{"compound": "AlB2As3", "space_group": "P3m1", "method": "r²SCAN", "elastic tensor component C33 [GPa]": 272.6, "elastic tensor component C44 [GPa]": 68.76, "Poisson's ratio (Voigt–Reuss–Hill average)": 0.195, "empirical-model Hv [GPa]": 12.21, "polycrystalline longitudinal elastic wave velocity vl [km/s]": 6.848, "vt (polycrystal) [km/s]": 4.218}
{"compound": "BaSr2Ti3O9", "space_group": "P-3m1", "method": "GGA-PBE", "elastic tensor component C33 [GPa]": 317.2, "elastic tensor component C44 [GPa]": 102.8, "Poisson's ratio (Voigt–Reuss–Hill average)": 0.237, "polycrystalline longitudinal elastic wave velocity vl [km/s]": 7.634, "vt (polycrystal) [km/s]": 4.483, "ΘD (elastic) [K]": 638.1}
{"compound": "tetragonal Li3AuBr4", "space_group": "I4/mmm", "method": "GGA-PBE", "elastic tensor component C33 [GPa]": 37.29, "elastic tensor component C44 [GPa]": 11.47, "Poisson's ratio (Voigt–Reuss–Hill average)": 0.319, "polycrystalline longitudinal elastic wave velocity vl [km/s]": 3.081, "vt (polycrystal) [km/s]": 1.590, "ΘD (elastic) [K]": 186.7}
{"compound": "GaIn3O6", "space_group": "R-3", "method": "GGA-PBE", "elastic tensor component C33 [GPa]": 159.1, "elastic tensor component C44 [GPa]": 48.00, "Poisson's ratio (Voigt–Reuss–Hill average)": 0.290, "polycrystalline longitudinal elastic wave velocity vl [km/s]": 5.563, "vt (polycrystal) [km/s]": 3.025, "ΘD (elastic) [K]": 428.1}